Computed values

ωB97M(2)//PBE0-D3(BJ) gives the gas-phase reaction [Lu(NMe2)3]2 → 2 Lu(NMe2)3 (remark: not checked against measurements) a ΔH_298K of dissociation of 283.4 kJ mol⁻¹.
ωB97M-V//PBE0-D3(BJ) predicts that the gas-phase reaction [ZnMe(OtBu)]2 → 2 ZnMe(OtBu) (remark: not checked against measurements) has a ΔH_298K of dissociation of 161.9 kJ mol⁻¹, a Gibbs free energy change of the reaction at 298 K and 1 bar of 105 kJ mol⁻¹, a Gibbs free energy change of the reaction at 500 K and 1 bar of 63 kJ mol⁻¹ and a Gibbs free energy change of the reaction at 700 K and 1 bar of 22 kJ mol⁻¹.
ωB97M(2)//PBE0-D3(BJ) gives the gas-phase reaction [Cu(OtBu)]2 → 2 Cu(OtBu) (remark: not checked against measurements) a ΔH_298K of dissociation of 250.4 kJ mol⁻¹.
PBE0-D3(BJ) gives the gas-phase reaction [MgMe2]2 → 2 MgMe2 (remark: not checked against measurements) a ΔH_298K of dissociation of 107.7 kJ mol⁻¹ and a ΔS_rxn at 298 K and 1 bar of 126 J/(mol K).
ωB97M(2)//PBE0-D3(BJ) predicts that the gas-phase reaction [GaMe2(OtBu)]2 → 2 GaMe2(OtBu) (remark: not checked against measurements) has a ΔH_298K of dissociation of 200.7 kJ mol⁻¹.
ωB97M(2)//PBE0-D3(BJ) predicts that the gas-phase reaction [CuH]2 → 2 CuH (remark: not checked against measurements) has a ΔH_298K of dissociation of 144.5 kJ mol⁻¹.
PBE0-D3(BJ) gives the gas-phase reaction [MoI4]2 → 2 MoI4 (remark: not checked against measurements; a ground state's spin is unsure) a ΔH_298K of dissociation of 59.2 kJ mol⁻¹ and a ΔS_rxn at 298 K and 1 bar of 173 J/(mol K).
optB88-vdW//PBE0-D3(BJ) gives the gas-phase reaction Ta2F10 → 2 TaF5 (remark: not checked against measurements) a dissociation enthalpy (T = 298 K) of 89.2 kJ mol⁻¹.